Simulation summary

r²SCAN+rVV10 predicts that a free-standing (0001) film of 7 cation layers cut from wurtzite (P63mc) AlN (2×2 cell, with 3 × (OH⁻ added on the positive face and H⁺ added on the negative face), doped with 1 In for Al per 33 Å² cell, dopants in the outermost cation layer at the polarization's positive face) (remark: this method missed its lab check) has an In segregation energy from the middle of the slab, negative values favourable of -1.254 eV per In.
one-shot HSE06 on r²SCAN+rVV10 orbitals and geometries gives a vacuum-separated ZrO2 (001) slab containing 6 cation planes and constructed from the non-centrosymmetric orthorhombic structure (space group Pca2_1) (polar axis along c, 1×2 supercell (53 Å²) with 2 OH⁻ adsorbed on the positive surface and 2 H⁺ on the negative surface, 2 In substituting for Zr and 1 oxygen vacancy, dopants in the outermost cation layer of the negative polar surface) (remark: the same calculation in r2SCAN+rVV10 missed its lab check; includes a rearrangement of a face with the dopants in the middle) an In segregation energy from the middle of the slab, negative values favourable of -0.308 eV per In.